Computed values

Within HSE06 on r2SCAN geometries, a Zn atom (bonded to 4 O; 2.81 Å from the defect) at an O vacancy holding one H (charge -1; as H on metal; the missing O was bonded to 2 In and 2 Zn; nearest metals Zn at 1.9 Å, In at 2.0 Å, In at 2.5 Å, Zn at 2.8 Å and In at 3.5 Å) in amorphous InGaZnO₄ generated with a cooling rate of 270 K/ps (remark: such values missed their lab check; a learned potential made the glass; metals trap two of the electrons, and in HSE06 such forms are almost never as stable as charge +1; includes a lasting rearrangement of the glass) is found to have a nuclear quadrupole coupling constant C_Q of ⁶⁷Zn of -10.1 MHz.
Within rev-vdW-DF2, CH₃CH₂CH₂/ScSi(010) (Sc/Si-terminated, axis convention c < a < b) (remark: this method missed its lab check; the program warned about an electronic state) is found to have an E_f (vs. CH₄(g), H₂(g)) of 1.19 eV.
the sodium lutetium palladium oxide NaLuPd₆O₈ in Pm3̄ (relaxed using the r2SCAN functional) was studied in PBEsol (remark: it has a gap, or nearly one, in some functional, so may be no metal), where its ρ₀ × λ, isotropic constant electron mean free path equals 75.1 ×10⁻¹⁶ Ω m².
A Ga atom (bonded to 6 O at 1.91 to 2.10 Å) in Ga₂O₃ in the amorphous phase (sample 1, generated by quenching, no defect introduced) was studied in HSE06 on r2SCAN geometries (remark: such values missed their lab check; a learned potential made the glass), where its ⁷¹Ga C_Q equals 7.6 MHz.
MoCl5 adsorbed on a full inhibitor layer of aniline (bound by aniline → C6H6N* + H*; 1.7 per nm²), less one molecule per cell, on bare amorphous HfO₂ substrate (lateral cell area 1.19 nm², under 10 Pa of gas) was studied in transition-state theory on r2SCAN+rVV10 (remark: not checked against measurements; one patch of a glass that a learned potential made; the reference layer relaxed to a lower form; with estimated vibrations), where its log10 θ_mol,eq (fractional, non-reactive) at 400 °C equals 0.0.
Within ωB97M-V//r2SCAN+rVV10, the reaction NH2* + butanal → N=C4H8* + H2O on (3 NH₂ + 1 NH₃) per 4 top Al atoms on AlN(0001) (supercell area of 1.00 nm²) (remark: r2SCAN+rVV10 missed its lab check on barriers; a higher saddle may lie on the way; a lower path may exist; other bonds change too; the polar slab has an unscreened field) is found to have an ETS relative to the separated reactants of 1.70 eV.
the gas-phase reaction Ru(C2H5)Cp(CO) + cyclo[NHSiH2NHSiH2] → RuH(cyclo[NSiH2NHSiH2])(C2H5)Cp(CO) (second reactant: a molecular model of a silazane ring of two Si; surface modeled: silicon nitride) was studied in ωB97X-D3(BJ) (remark: a structure keeps a stray imaginary mode), where its reacting H-N bond distance in reactant 2 equals 1.00 angstrom and its MBO of the reacting H–N bond in reactant 2 equals 0.96.
Within r2SCAN ΔSCF on r2SCAN+rVV10 geometries, a surface O atom (bonded to 4 La; 0.8 Å below the adsorbate-free surface's top heavy atom; one of 3 alike) beside the adsorbed product of the step HfCl4 → HfCl3* + Cl* on bare hexagonal La2O3(0001) (coverage 0.83 per nm²) (remark: its lab check passed, but had no case like this; the product may have lower forms; a little less sure, as it converged slowly) is found to have an EB(O 1s) (adsorbate-free surface E_vac = 0, calibrated to one experimental line) of 533.06 eV.